Calculated properties

Compound	System	Functional	Remark	Thermochemical threshold at 0 K [eV]
gas-phase dissociative electron attachment e⁻ + ScCp → Sc + Cp⁻	-	CCSD(T)//ωB97X-D3(BJ)	not checked against measurements	1.79
dissociative electron attachment to gas-phase NHCl2 yielding H⁻ and NCl2	-	CCSD(T)//ωB97X-D3(BJ)	not checked against measurements	2.65
dissociative (e,2e) ionization of gas-phase Ru(CO)(PF3) to PF3⁺ and neutral Ru(CO)	-	r2SCAN-D4//ωB97X-D3(BJ)	not checked against measurements; a ground state's spin is unsure	12.86
Br⁻ formation from gaseous TeO2Br by electron-induced ion-pair dissociation, leaving TeO2⁺	-	PBE0-D3(BJ)//ωB97X-D3(BJ)	not checked against measurements	8.39
gas-phase dissociative ionization e⁻ + GeMe3F → GeMe3 + F⁺ + 2 e⁻	-	PBE0-D3(BJ)//ωB97X-D3(BJ)	not checked against measurements	23.03
the gas-phase dissociative ionization e⁻ + SiFBrI2 → SiFI2⁺ + Br + 2 e⁻	-	B2GP-PLYP-D3(BJ)//ωB97X-D3(BJ)	not checked against measurements	11.25
reaction NbS2(g) + e⁻ → NbS⁺(g) + S(g) + 2e⁻	-	ωB97M-V//ωB97X-D3(BJ)	not checked against measurements; unsure, as CCSD(T) disagrees	12.01
gas-phase dissociative ionization e⁻ + MoCl4(NCMe)2 → MoCl4(NCMe) + MeCN⁺ + 2 e⁻	NCMe: acetonitrile	ωB97M-V//ωB97X-D3(BJ)	not checked against measurements	12.36
gas-phase ion-pair formation e⁻ + GaMe2(NCO) → GaMe(NCO)⁺ + CH3⁻ + e⁻	-	r2SCAN-D4//ωB97X-D3(BJ)	not checked against measurements	10.13
CClBr2⁻ + I dissociation channel of electron attachment to an isolated CClBr2I molecule	-	B2GP-PLYP-D3(BJ)//ωB97X-D3(BJ)	not checked against measurements	-0.50
dissociative electron attachment to gas-phase MnH(CO)3 yielding H⁻ and Mn(CO)3	-	r2SCAN-D4//ωB97X-D3(BJ)	not checked against measurements; a ground state's spin is unsure	1.78
gas-phase dissociative electron attachment e⁻ + GeEt3 → GeEt2 + C2H5⁻	-	B2GP-PLYP-D3(BJ)//ωB97X-D3(BJ)	not checked against measurements	2.28
Zn(OH)⁻ + H dissociation channel of electron attachment to an isolated ZnH(OH) molecule	-	B2GP-PLYP-D3(BJ)//ωB97X-D3(BJ)	not checked against measurements	1.86
gas-phase dissociative ionization e⁻ + SnCl2(NHMe2) → SnCl(NHMe2)⁺ + Cl + 2 e⁻	-	PBE0-D3(BJ)//ωB97X-D3(BJ)	not checked against measurements	10.14
gas-phase ion-pair formation e⁻ + ZnCp → Zn⁺ + Cp⁻ + e⁻	-	PBE0-D3(BJ)//ωB97X-D3(BJ)	not checked against measurements	8.27
O⁻ formation from gaseous MoOF2 by electron-induced ion-pair dissociation, leaving MoF2⁺	-	B2GP-PLYP-D3(BJ)//ωB97X-D3(BJ)	not checked against measurements	14.32
SnCl(C2H4)⁻ + Cl dissociation channel of electron attachment to an isolated SnCl2(C2H4) molecule	-	ωB97M-V//ωB97X-D3(BJ)	not checked against measurements	2.12
dissociative electron attachment to gas-phase GaH3 yielding H⁻ and GaH2	-	PBE0-D3(BJ)//ωB97X-D3(BJ)	not checked against measurements	2.69
the gas-phase dissociative electron attachment e⁻ + Mo(NtBu)2Cl → Mo(NtBu)2⁻ + Cl	-	r2SCAN-D4//ωB97X-D3(BJ)	not checked against measurements	3.56
Cl⁻ formation from gaseous RuCl2(CO)4 by electron-induced ion-pair dissociation, leaving RuCl(CO)4⁺	-	r2SCAN-D4//ωB97X-D3(BJ)	not checked against measurements	7.24
H⁻ formation from gaseous SbHBr by electron-induced ion-pair dissociation, leaving SbBr⁺	-	PBE0-D3(BJ)//ωB97X-D3(BJ)	not checked against measurements	10.11
gas-phase dissociative ionization e⁻ + Co(allyl)(CO) → Co(allyl)⁺ + CO + 2 e⁻	-	r2SCAN-D4//ωB97X-D3(BJ)	not checked against measurements	9.01
dissociative (e,2e) reaction of gas-phase GaH3(CO) leading to neutral GaH2(CO) and the H⁺ ion	-	PBE0-D3(BJ)//ωB97X-D3(BJ)	not checked against measurements	16.57
gas-phase dissociative attachment (e + RhCl(OH) → OH⁻ + RhCl)	-	PBE0-D3(BJ)//ωB97X-D3(BJ)	not checked against measurements	1.40